Simulation summary

Task: estimate the r²SCAN+rVV10 with HSE06 band edges result for hafnium(0001) deposited on zirconia(210) (polar orthorhombic hafnia structure).
Answer: Schottky barrier Φn 1.06 eV

Task: estimate the r²SCAN with HSE06 band edges result for the aluminum nitride (000-1)–osmium dioxide interface (remark: this method failed its lab check).
Answer: Schottky barrier Φn 2.40 eV and Schottky barrier Φp 3.21 eV

Task: estimate the r²SCAN with HSE06 band edges result for PdCoO2 on GaAs(110) (remark: this method failed a lab check: a barrier's change between two contacts on one III–V crystal; this method failed a lab check: a barrier's change between two nitrides or other such compounds on Si or Ge).
Answer: Schottky barrier Φn 0.25 eV and Schottky barrier Φp 0.98 eV

Task: estimate the r²SCAN with HSE06 band edges result for the zinc sulfide (110)–Lu3Si5 interface (remark: this method failed a lab check: a barrier's change between two contacts on one III–V crystal; this method failed a lab check: a barrier's change between two nitrides or other such compounds on Si or Ge).
Answer: Schottky barrier Φn 1.25 eV and Schottky barrier Φp 2.11 eV

Task: estimate the r²SCAN with HSE06 band edges result for the SiGe(100)–rhodium monotelluride interface (remark: this method failed its lab check).
Answer: Schottky barrier Φn 0.77 eV and Schottky barrier Φp 0.27 eV

Task: estimate the r²SCAN+rVV10 with HSE06 band edges result for an orthorhombic cobalt digermanide (110)/hexagonal indium nitride (11-20) stack (remark: this method failed a lab check: a barrier's change between two metals on one substrate).
Answer: Schottky barrier Φn -0.69 eV and Schottky barrier Φp 1.37 eV

Task: estimate the r²SCAN+rVV10 with HSE06 band edges result for a monoclinic CuAl(001)/rhombohedral indium monoselenide (0001) stack (remark: this method failed a lab check: a barrier's change between two metals on one substrate).
Answer: Schottky barrier Φn -0.19 eV and Schottky barrier Φp 1.31 eV

Q: What does DFT-r2SCAN give for TiSi(111)/Si(001) contact with Ga dopant atoms on interfacial Si sites (1.12×10¹⁴ cm⁻²) (remark: an idealized interface; this method failed its lab check)?
A: The electron injection barrier at the contact is 0.41 eV and the barrier height for hole injection from the contact is 0.37 eV.

Task: estimate the r²SCAN with HSE06 band edges result for the zinc telluride (001)–zirconium diboride interface (remark: this method failed a lab check: a barrier's change between two contacts on one III–V crystal; this method failed a lab check: a barrier's change between two nitrides or other such compounds on Si or Ge).
Answer: Schottky barrier Φn 0.87 eV and Schottky barrier Φp 1.09 eV

Q: What does r²SCAN with HSE06 band edges give for the cadmium selenide (10-10)–triiron silicide interface (remark: this method failed a lab check: a barrier's change between two contacts on one III–V crystal; this method failed a lab check: a barrier's change between two nitrides or other such compounds on Si or Ge)?
A: The Schottky barrier Φn is -0.18 eV and the Schottky barrier Φp is 1.60 eV.

Task: estimate the r²SCAN+rVV10 with HSE06 band edges result for lead(111) deposited on magnesium titanate (0001) (ilmenite type).
Answer: Schottky barrier Φn 1.43 eV

Task: estimate the r²SCAN+rVV10 with HSE06 band edges result for an orthorhombic ditungsten carbide (010)/orthorhombic cesium peroxide (011) stack (remark: this method failed a lab check: a barrier's change between two metals on one substrate).
Answer: Schottky barrier Φn 2.47 eV and Schottky barrier Φp 0.75 eV